First-principles data

| formula | space group | case | theory | remark | result |
|---|---|---|---|---|---|
| monoclinic HfO₂ | P2₁/c | S_{O}–Si_{Hf}, net charge -1, electron spin 1/2, host O site with 4 bonds to Hf averaging 2.20 Å, symmetry close to C1 | r2SCAN on HSE06 geometries | this charge is never the stable one | total net spin on hafnium atoms 0.20 electrons; total net spin on oxygen atoms 0.28 electrons; total net spin on sulfur atoms 0.14 electrons; total net spin on silicon atoms 0.39 electrons |
| ordered Hf₀.₅Zr₀.₅O₂ | Pc | N_{O}–Ta_{Hf}, polar orthorhombic phase, alternating Hf/Zr (001) layers, charge state -1, S = 1/2, O site coordinated by 2 Hf and 2 Zr (average distance 2.19 Å), approximately C1 symmetry | PBEsol on HSE06 geometries | - | total net spin on hafnium atoms 0.04 electrons; total net spin on nitrogen atoms 0.02 electrons; total net spin on oxygen atoms 0.24 electrons; total net spin on tantalum atoms 0.47 electrons; total net spin on zirconium atoms 0.22 electrons |
| HfSiO4 | I41/amd | Ti on Hf's site, charge -2, spin 1, about Cs symmetry | r2SCAN on HSE06 geometries | - | total net spin on hafnium atoms 0.06 electrons; total net spin on oxygen atoms 0.22 electrons; total net spin on silicon atoms 0.02 electrons; total net spin on titanium atoms 1.69 electrons |